Simulation summary

fluorite-type samarium dihydride, neutral missing Sm atom, Sm-rich regime by DFT-r2SCAN => defect formation enthalpy ΔH_f 3.75 eV